Calculated properties

perovskite-phase SrTiO₃ with Hf occupying 1 of the Ti sites in 4 formula units, (001) thin film at an equibiaxial strain of -1%, P1 phase, pseudocubic coordinates with a ≤ b, single-domain response at fixed strain and 0 K by LDA (remark: the same calculation in r2SCAN+rVV10 missed its lab check; functionals give different space groups; for one orientation of the dopants; the cell is polar, so this may be a frozen ferroelectric's response; omits the quantum motion that keeps real SrTiO3 non-polar) -> directionally averaged static relative permittivity εr 148, out-of-plane static dielectric constant 48.1, static k-value in the a direction 197, static permittivity in the b direction 198, static dielectric constant along c 48.1
a bilayer of MoSSe (S-Mo-Se from the bottom) in AbA CaC stacking, sites lettered from the bottom, anions in capitals by rev-vdW-DF2 with spin-orbit coupling (remark: not checked against measurements) -> calculated electronic band gap 0.8 eV
V_O containing one H in amorphous In_1Ga_3Zn_2O_x, q = +1, d(H–Ga) = 1.62 Å, d_min(H···O) = 2.45 Å by r²SCAN (remark: a learned potential made the glass; this method's wavenumbers just missed their lab check) -> highest-frequency H vibrational mode (harmonic) 1648 cm⁻¹, Bader charge of H -0.48 e
rutile SnO₂(110) fluorinated to a coverage of 9.3 F atoms/nm², reaction Sn* + F* + SiCl4(g) → SnCl* + SiFCl3(g) at a top Sn atom (originally bonded to 5 O and 1 F), lateral cell area of 1.29 nm² by ωB97M-V//r²SCAN+rVV10 (remark: not checked against measurements; sensitive to the slab's thickness) -> reaction energy of ligand uptake -0.82 eV
complexation of [SnCl₃(OH)(H₂O)₂] by Cl⁻ in water that consumes H⁺ and yields [SnCl₄(H₂O)₂] plus H₂O by PBE0-D3(BJ)/SMD//B3LYP-D4 with no outer waters and a literature proton hydration energy (remark: not checked against measurements, and ωB97M-V/SMD's mean absolute error on binding constants is 8.1 log units) -> log K at 25 °C 8.5
2H-molybdenum disulphide, Mo-site Ru by r²SCAN+rVV10 with HSE06 band edges -> E_ZPL (electron capture, initial charge +1) 0.93 eV, lattice reorganization energy λ (e⁻ capture, initial q = +1) 0.16 eV, mean phonon energy ħω for electron capture at q = +1 23 meV, Huang–Rhys factor (lower bound) for electron capture in the +1 charge state 6.7, classical activation energy for non-radiative electron capture by a centre of charge +1 0.96 eV, emission FWHM at room temperature for electron capture in charge state +1 0.22 eV
isolated neutral Xe–Hg atom pair, energy: CM frame, scattering: classical, potential: repulsive part, state: lowest found by scalar-relativistic PBE0 (remark: not checked against measurements) -> diffusion cross-section Q⁽¹⁾ at E = 100 eV 6.11 Å², diffusion cross-section Q⁽¹⁾ at E = 300 eV 3.99 Å², diffusion cross-section Q⁽¹⁾ at E = 1000 eV 2.33 Å², diffusion cross-section Q⁽¹⁾ at E = 3000 eV 1.30 Å²
dissociation of adsorbed CH₂NH₂ into adsorbed CH₂NH and H on the Al/Ni-terminated NiAl(110) surface by harmonic transition-state theory on rev-vdW-DF2 (remark: this method missed its lab check on barriers) -> base-10 logarithm of the forward reaction rate constant in s⁻¹ at 200 °C 4.3, base-10 logarithm of the forward reaction rate constant in s⁻¹ at 300 °C 5.9, base-10 logarithm of the forward reaction rate constant in s⁻¹ at 400 °C 7.0, log10 of the site-normalized backward rate constant in s⁻¹ at unit coverages, 300 °C 5.3
gaseous MoCp⁻, septet, anion of: (cyclopentadienyl)molybdenum by ωB97M-V//ωB97X-D3(BJ) (remark: the singlet is spin-contaminated, so the true gap may differ much) -> electronic energy of the singlet relative to the septet 0.73 eV
gas-phase reaction AlMeCl2(NH2Me) → AlMeCl2 + MeNH2 by PBE0-D3(BJ) -> initial-state Al-N bond length for the ligand that is lost 2.010 Å, total Wiberg-Mayer bond order to the dissociating ligand 0.41, relaxed force constant of the dissociating bond 137 N/m, atoms-in-molecules (AIM) charge on the leaving ligand in the reactant 0.03 e, electronic dissociation energy to unrelaxed fragments 188 kJ mol⁻¹
gaseous SiMe3(O2CH), name: (formato)trimethylsilane by binary-encounter-Bethe (BEB) theory on Hartree-Fock orbitals with an ωB97M-V threshold (remark: not checked against measurements) -> total ionization cross section at an incident electron energy of 100 eV 15.4 Å², total ionization cross section at an incident electron energy of 200 eV 12.5 Å², total ionization cross section at an incident electron energy of 500 eV 7.47 Å², total ionization cross section at an incident electron energy of 1000 eV 4.56 Å²
bare (110) face of RuAl, Cl atom (bonded to Al and 2 Ru of the surface; one of 2 alike) of reacted Cl2 (split into 2 × Cl (on Al and Ru)), at a coverage of 1.00/nm² by RPBE ΔSCF on r²SCAN+rVV10 geometries (remark: not checked against measurements; other products may be lower) -> shift in the chlorine 2p3/2 binding energy with respect to chlorine bonded to chlorine in gaseous Cl₂, once the adsorbate-free surface's work function is added -4.28 eV
unsupported (001) nanosheet comprising 6 cationic layers of orthorhombic Pca21-ZrO₂, polar c axis, 1×2 supercell, 3 OH⁻ adsorbed on the positive surface and as many H⁺ on the negative surface per 53 Å² cell by r²SCAN+rVV10 (remark: not checked against measurements) -> cation interlayer relaxation Δd_1,2 vs. bulk (counted from the P+ surface) 0.1 %, cation interlayer relaxation Δd_2,3 vs. bulk (counted from the P+ surface) 0.2 %, cation interlayer relaxation Δd_3,4 vs. bulk (counted from the P+ surface) 0.0 %, cation interlayer relaxation Δd_4,5 vs. bulk (counted from the P+ surface) 0.4 %, cation interlayer relaxation Δd_5,6 vs. bulk (counted from the P+ surface) 0.1 %
the aqueous cleavage of the B-N bond of B(OH)2-NHBH2 (a cluster model of boron nitride) by HF with H3O⁺, 3 further explicit waters, etchant at 1 mol/L, its parts already together, associative path by LC-ωPBE-D3(BJ)/SMD//B3LYP-D4 (remark: this method missed its lab check; the change with temperature is unreliable) -> log10 k (Eyring, per bond, k in s⁻¹, 80 °C, 1 M preassociated etchant) 1.9
single Mn atom on Se-deficient freestanding monolayer 1T-PtSe₂, with a closest pair of Se atoms removed from the top and bottom surfaces by RPBE on r²SCAN+rVV10 geometries (remark: the same calculation in r2SCAN+rVV10 missed its lab check; a lower state that displaces an atom of the sheet isn't counted) -> E_sheet + E_free atom − E_sheet+atom at the most stable site 3.36 eV, energy at the most stable site relative to an adatom on the pristine sheet -1.94 eV
single Al adatom on θ-TaN(0001), with a full layer of NH in the places of the next N by transition-state theory on rev-vdW-DF2 (remark: the same calculation in r2SCAN+rVV10 missed its lab check on barriers; an idealized termination; the prefactor is assumed, and may be tenfold off) -> rate constant k_hop(25 °C) per path, easiest direction 2.5 s⁻¹, rate constant k_hop(100 °C) per path, easiest direction 980 s⁻¹, rate constant k_hop(250 °C) per path, easiest direction 950000 s⁻¹, rate constant k_hop(400 °C) per path, easiest direction 4.6e+07 s⁻¹